First-principles data

a 6-atom W cluster on monolayer 1T-PtSe2, lowest form found, unreacted with the surface; HSE06+D3(BJ)//r2SCAN+rVV10 (remark: the same calculation in r2SCAN+rVV10 missed its lab check; a larger cell may hold a lower, longer shape; rests on an intact structure that is metastable against reacting with the surface); E_bind per atom, free-atom reference (positive = stable) 5.18 eV; splitting energy into 4-atom + 2-atom adsorbed clusters 5.76 eV
MoSi2 [I4/mmm], Zn on Si's site, rich limits set by the pure elements or spontaneous vacancies, ignoring other compounds; r2SCAN (remark: not checked against measurements; may not be converged with the cell's size); solution energy of Zn under Mo-rich conditions, relative to bulk Zn 0.20 eV; solution energy of Zn under Si-rich conditions, relative to bulk Zn 0.91 eV
Ge, Si–H defect pair (Si_Ge–H_i), at the measured lattice, charge -1, C3v symmetry, local vibrational mode: the 3rd highest of 3, 2-fold degenerate; RPBE (remark: the cell may be too small); harmonic frequency calculated in the 64-atom host supercell with one k-point 409 cm⁻¹
reaction Ir(EtCp)(chd)* → Ir(cyclo[C(CHCH3)CHCHCHCH])(chd)* + H* on Ir(111) precovered with 7.4 O per nm², 1.61 nm² cell, chd: 1,3-cyclohexadiene; rev-vdW-DF2 (remark: this method missed its lab check on clean surfaces' barriers; the barrier may be too high, as the path starts above the reactants' lowest state; any barrier to entering the layer is left out); ETS relative to the gas-phase reactant -0.19 eV
methylated amorphous SiO2 with 2.8 × 10¹⁴ Si-CH3/cm² and 1.4 × 10¹⁴ OH/cm² (SiOCH model), (2,4-dimethylpentadienyl)(ethylcyclopentadienyl)ruthenium adsorbed on a full inhibitor layer of acetic acid (bound by AcOH + OH* → C2H3O2* + H2O; 0.7 per nm²), 1.45 nm² periodic slab model; optB88-vdW//r2SCAN+rVV10 (remark: not checked against measurements; one patch of a glass that a learned potential made; the slab may have a lower form); molecular E_ads, negative for exothermic adsorption -0.90 eV
gas-phase dissociation RhCp(C2H4) → RhCp + C2H4; B2GP-PLYP-D3(BJ)//ωB97X-D3(BJ) (remark: not checked against measurements); bond dissociation energy at 0 K 2.13 eV
perovskite NaTaO3, (001) film at -1% biaxial strain, space group Pnma, pseudocubic axes a ≤ b, single domain at 0 K and fixed strain; r2SCAN+rVV10 with PBEsol's Born charges and ε∞ (remark: this method missed its lab check; the soft mode is very sensitive to the pseudopotentials); lowest principal static dielectric constant 83.9; intermediate principal component of the diagonalized static dielectric tensor 89.4; largest principal zero-frequency dielectric constant 185
regular Si-Si bond with added H and NH2 near the interface of SiO2 on Si(001) (model 2), at a depth of 1.9 Å in the Si from interface 1; HISS (remark: one site in one model; a lower structure may be missing; not checked against measurements); binding energy (positive if bound) relative to a free H atom and a free NH2 radical (charge 0 before and after) 4.73 eV; binding energy (positive if bound) relative to a free H atom and a free NH2 radical (Fermi level at the VBM of Si) 4.73 eV; binding energy (positive if bound) relative to a free H atom and a free NH2 radical (Fermi level at mid-gap of Si) 4.73 eV; binding energy (positive if bound) relative to a free H atom and a free NH2 radical (Fermi level at the CBM of Si) 4.73 eV
gas-phase reaction GaMe2(hmds) → GaMe2 + hmds, hmds: bis(trimethylsilyl)amido; a collision-limit estimate on ωB97M(2)//PBE0-D3(BJ) (remark: not checked against measurements); common logarithm of an upper bound on the high-pressure-limit rate constant in s⁻¹ at 200 °C -24.7; common logarithm of an upper bound on the high-pressure-limit rate constant in s⁻¹ at 300 °C -16.8; common logarithm of an upper bound on the high-pressure-limit rate constant in s⁻¹ at 400 °C -11.3
monoclinic ZrO2 [P2_1/c], F–vacancy defect pair (FO–VO), charge 0, spin 1/2, on the O site with 4 Zr at a mean 2.21 Å and the O site with 3 Zr at a mean 2.09 Å, about C1 symmetry, nucleus: Zr with 6 O at 2.09 to 2.26 Å, 3.34 Å from the atom with the most spin; PBEsol on HSE06 geometries (remark: not checked against measurements); ⁹¹Zr quadrupole coupling constant CQ -38.0 MHz
reaction of F⁻(aq) with the low-k SiOCH model cluster Si(CH3)3-CH3 that breaks the Si–C bond, with 3 extra water molecules treated explicitly, 1 mol L⁻¹ etchant, direct pathway involving no adduct; LC-ωPBE-D3(BJ)/SMD//B3LYP-D4 (remark: this method missed its lab check); free energy of the pre-reaction complex with respect to the isolated reactants at 25 °C 30.0 kJ mol⁻¹; Gibbs energy of the transition state relative to the separated reactants (Si-F forms, Si-C breaks and 2 H transfers, 25 °C) 214.1 kJ/mol; G_rel of the product complex (25 °C, reference: infinitely separated reactants) 4.8 kJ mol⁻¹
elementary step AlHCl* + * → AlCl* + H* on Cu(111); r2SCAN+rVV10//rev-vdW-DF2 (remark: the same calculation in rev-vdW-DF2 missed its lab check); reaction barrier measured from the adsorbed reactant 0.05 eV